At the PET-OMat-S (machine-learned potential) level, iron substituting for silicon in chalcopyrite MgSiAs₂ (substituted fraction x = 1/8) shows a substitution energy of 1.57 eV.